At the rev-vdW-DF2//r2SCAN+rVV10 level, the reaction Sn* + 4 F* + 2 PMe3(g) → Sn vacancy + SnF4(PMe3)2(g) at a top Sn atom (originally bonded to 5 O and 1 F) on fluorinated rutile SnO2(110) (9.3 F/nm²) (surface area of 1.29 nm² per cell) (remark: not checked against measurements; sensitive to the slab's thickness) shows an energy change of the overall reaction per etched atom of 2.28 eV.